Simulation summary

AFQMC on the volume (with the RPA's size correction) gives Zn4O2NF (No. 63) an AFQMC bulk modulus of 105 GPa, an equilibrium volume V_0 from auxiliary-field QMC of 13.24 Å^3/atom and a relative change in cell volume on going from DFT to auxiliary-field QMC of 1.1 %.